First-principles data

formula & system & method & remark & (-1/-2) charge transition level above the VBM of 4H-SiC [eV] \\
\hline
O vacancy with added NH near the interface of SiO2 on the polar faces of 4H-SiC & 0.7 Å into the a-SiO$_{2}$ from interface 2, (000$\bar{1}$) C face of 4H-SiC in contact with SiO$_{2}$ & HSE06 & one site in one model; a metastable level; its rebonding leaves an atom further out short of a bond; this method missed its lab check & 2.98 \\